Computed values

We ran ωB97X-D3(BJ) on gaseous Zr(OtBu)4⁺ (doublet, cation of: tetrakis(tert-butoxo)zirconium) and found that its Hirshfeld charge on the Zr atom is 0.84 e, its least positive Hirshfeld charge on one tert-butoxo ligand is -0.09 e, its most positive Hirshfeld charge on one tert-butoxo ligand is 0.41 e, its Hirshfeld spin population on the Zr atom is 0.01, its lowest Hirshfeld spin population on one tert-butoxo ligand is 0.00 and its highest Hirshfeld spin population on one tert-butoxo ligand is 0.96.
We ran ωB97X-D3(BJ) on gaseous ZrClI (name: chloroiodozirconium) and found that its Hirshfeld charge on the Zr atom is 0.42 e, its Hirshfeld charge on the Cl atom is -0.24 e, its Hirshfeld charge on the I atom is -0.19 e, its Hirshfeld spin population on the Zr atom is 1.93, its Hirshfeld spin population on the Cl atom is 0.03 and its Hirshfeld spin population on the I atom is 0.04.
When gaseous Zr(CH2SiMe3)Cl3⁺ (doublet, rearranged, cation of: trichloro(trimethylsilylmethyl)zirconium) is calculated with ωB97X-D3(BJ), the Hirshfeld charge on the Zr atom is 0.61 e, the least positive Hirshfeld charge on one Cl atom is -0.10 e, the most positive Hirshfeld charge on one Cl atom is -0.09 e, the Hirshfeld spin population on the Zr atom is 0.11, the lowest Hirshfeld spin population on one Cl atom is 0.01 and the highest Hirshfeld spin population on one Cl atom is 0.03.
When gaseous Zr(vinyl)(OMe)3⁻ (doublet, anion of: trimethoxo(vinyl)zirconium) is calculated with ωB97X-D3(BJ) (remark: the ion is at best metastable), the Hirshfeld charge on the Zr atom is 0.53 e, the Hirshfeld charge on the vinyl ligand is -0.44 e, the least positive Hirshfeld charge on one methoxo ligand is -0.37 e, the most positive Hirshfeld charge on one methoxo ligand is -0.35 e, the Hirshfeld spin population on the Zr atom is 0.79 and the Hirshfeld spin population on the vinyl ligand is 0.09.
When gaseous ZrCl2(NMe2)2 (name: dichlorobis(dimethylamido)zirconium) is calculated with ωB97X-D3(BJ), the Hirshfeld charge on the Zr atom is 0.62 e, the least positive Hirshfeld charge on one Cl atom is -0.26 e, the most positive Hirshfeld charge on one Cl atom is -0.24 e and the Hirshfeld charge on each dimethylamido ligand is -0.06 e.
When gaseous Zr(OiPr)⁻ (triplet, anion of: isopropoxozirconium) is calculated with ωB97X-D3(BJ), the Hirshfeld charge on the Zr atom is -0.62 e, the Hirshfeld charge on the isopropoxo ligand is -0.38 e, the Hirshfeld spin population on the Zr atom is 1.96 and the Hirshfeld spin population on the isopropoxo ligand is 0.04.
When gaseous ZrCl3(NMe2)⁺ (doublet, cation of: trichloro(dimethylamido)zirconium) is calculated with ωB97X-D3(BJ) (remark: a structure keeps a stray imaginary mode), the Hirshfeld charge on the Zr atom is 0.75 e, the Hirshfeld charge on each Cl atom is -0.09 e, the Hirshfeld charge on the dimethylamido ligand is 0.51 e, the Hirshfeld spin population on the Zr atom is 0.03, the Hirshfeld spin population on each Cl atom is 0.02 and the Hirshfeld spin population on the dimethylamido ligand is 0.94.
We ran ωB97X-D3(BJ) on gaseous ZrCl3(NC4H8)⁺ (doublet, cation of: trichloro(pyrrolidino)zirconium) and found that its Hirshfeld charge on the Zr atom is 0.75 e, its Hirshfeld charge on each Cl atom is -0.09 e, its Hirshfeld charge on the pyrrolidino ligand is 0.53 e, its Hirshfeld spin population on the Zr atom is 0.04, its Hirshfeld spin population on each Cl atom is 0.02 and its Hirshfeld spin population on the pyrrolidino ligand is 0.94.
We ran ωB97X-D3(BJ) on gaseous ZrHCl2 (name: dichlorohydridozirconium) and found that its Hirshfeld charge on the Zr atom is 0.59 e, its Hirshfeld charge on the H atom is -0.18 e, its Hirshfeld charge on each Cl atom is -0.20 e, its Hirshfeld spin population on the Zr atom is 0.97, its Hirshfeld spin population on the H atom is 0.00 and its Hirshfeld spin population on each Cl atom is 0.01.
When gaseous ZrCpH (name: (cyclopentadienyl)hydridozirconium) is calculated with ωB97X-D3(BJ), the Hirshfeld charge on the Zr atom is 0.39 e, the Hirshfeld charge on the cyclopentadienyl ligand is -0.15 e, the Hirshfeld charge on the lone H on the central Zr is -0.25 e, the Hirshfeld spin population on the Zr atom is 1.73, the Hirshfeld spin population on the cyclopentadienyl ligand is 0.27 and the Hirshfeld spin population on the lone H on the central Zr is 0.01.
We ran ωB97X-D3(BJ) on gaseous ZrMe4 (name: tetramethylzirconium) and found that its Hirshfeld charge on the Zr atom is 0.77 e and its Hirshfeld charge on each methyl ligand is -0.19 e.
When gaseous Zr(OEt)2⁻ (doublet, anion of: diethoxozirconium) is calculated with ωB97X-D3(BJ), the Hirshfeld charge on the Zr atom is -0.19 e, the Hirshfeld charge on each ethoxo ligand is -0.40 e, the Hirshfeld spin population on the Zr atom is 1.00 and the Hirshfeld spin population on each ethoxo ligand is 0.
We ran ωB97X-D3(BJ) on gaseous ZrEt⁺ (triplet, rearranged, cation of: ethylzirconium) and found that its Hirshfeld charge on the Zr atom is 0.90 e and its Hirshfeld spin population on the Zr atom is 1.91.
When gaseous ZrPhCl3⁻ (doublet, anion of: trichloro(phenyl)zirconium) is calculated with ωB97X-D3(BJ), the Hirshfeld charge on the Zr atom is 0.42 e, the Hirshfeld charge on the phenyl ligand is -0.45 e, the least positive Hirshfeld charge on one Cl atom is -0.34 e, the most positive Hirshfeld charge on one Cl atom is -0.32 e, the Hirshfeld spin population on the Zr atom is 0.79 and the Hirshfeld spin population on the phenyl ligand is 0.11.
We ran ωB97X-D3(BJ) on gaseous ZrOCl⁻ (singlet, anion of: chlorooxozirconium) and found that its Hirshfeld charge on the Zr atom is -0.09 e, its Hirshfeld charge on the O atom is -0.55 e and its Hirshfeld charge on the Cl atom is -0.37 e.
When gaseous Zr(OMe)3⁺ (singlet, cation of: trimethoxozirconium) is calculated with ωB97X-D3(BJ), the Hirshfeld charge on the Zr atom is 1.21 e and the Hirshfeld charge on each methoxo ligand is -0.07 e.
We ran ωB97X-D3(BJ) on gaseous ZrF4(py)⁻ (doublet, anion of: tetrafluoro(pyridine)zirconium) and found that its Hirshfeld charge on the Zr atom is 0.79 e, its Hirshfeld charge on each F atom is -0.33 e, its Hirshfeld charge on the pyridine ligand is -0.48 e, its Hirshfeld spin population on the Zr atom is 0.05, its Hirshfeld spin population on each F atom is 0.00 and its Hirshfeld spin population on the pyridine ligand is 0.94.
When gaseous ZrF4(AsH3) (name: (arsine)tetrafluorozirconium) is calculated with ωB97X-D3(BJ), the Hirshfeld charge on the Zr atom is 0.87 e, the Hirshfeld charge on each F atom is -0.28 e and the Hirshfeld charge on the arsine ligand is 0.25 e.
When gaseous Zr(OMe)4(OH2) (name: aquatetramethoxozirconium) is calculated with ωB97X-D3(BJ), the Hirshfeld charge on the Zr atom is 0.79 e, the least positive Hirshfeld charge on one methoxo ligand is -0.25 e, the most positive Hirshfeld charge on one methoxo ligand is -0.21 e and the Hirshfeld charge on the aqua ligand is 0.15 e.
We ran ωB97X-D3(BJ) on gaseous ZrMe(OMe)⁺ (doublet, cation of: methoxo(methyl)zirconium) and found that its Hirshfeld charge on the Zr atom is 1.08 e, its Hirshfeld charge on the methyl ligand is -0.07 e, its Hirshfeld charge on the methoxo ligand is -0.01 e, its Hirshfeld spin population on the Zr atom is 0.97, its Hirshfeld spin population on the methyl ligand is 0.02 and its Hirshfeld spin population on the methoxo ligand is 0.01.
We ran ωB97X-D3(BJ) on gaseous ZrCl(OH)2 (name: chlorodihydroxozirconium) and found that its Hirshfeld charge on the Zr atom is 0.66 e, its Hirshfeld charge on the Cl atom is -0.26 e, its Hirshfeld charge on each hydroxo ligand is -0.20 e, its Hirshfeld spin population on the Zr atom is 0.96, its Hirshfeld spin population on the Cl atom is 0.01 and its Hirshfeld spin population on each hydroxo ligand is 0.01.
We ran ωB97X-D3(BJ) on gaseous ZrCp(NH2)3⁺ (doublet, cation of: triamido(cyclopentadienyl)zirconium) and found that its Hirshfeld charge on the Zr atom is 0.71 e, its Hirshfeld charge on the cyclopentadienyl ligand is 0.24 e, its least positive Hirshfeld charge on one amido ligand is -0.10 e, its most positive Hirshfeld charge on one amido ligand is 0.25 e, its Hirshfeld spin population on the Zr atom is -0.01 and its Hirshfeld spin population on the cyclopentadienyl ligand is 0.18.
When gaseous Zr(MeCp)⁺ (triplet, cation of: (methylcyclopentadienyl)zirconium) is calculated with ωB97X-D3(BJ), the Hirshfeld charge on the Zr atom is 0.80 e, the Hirshfeld charge on the methylcyclopentadienyl ligand is 0.20 e, the Hirshfeld spin population on the Zr atom is 1.78 and the Hirshfeld spin population on the methylcyclopentadienyl ligand is 0.22.
We ran ωB97X-D3(BJ) on gaseous Zr(NMe2)(OH)2 (name: (dimethylamido)dihydroxozirconium) and found that its Hirshfeld charge on the Zr atom is 0.60 e, its Hirshfeld charge on the dimethylamido ligand is -0.14 e, its Hirshfeld charge on each hydroxo ligand is -0.23 e, its Hirshfeld spin population on the Zr atom is 0.96, its Hirshfeld spin population on the dimethylamido ligand is 0.01 and its Hirshfeld spin population on each hydroxo ligand is 0.01.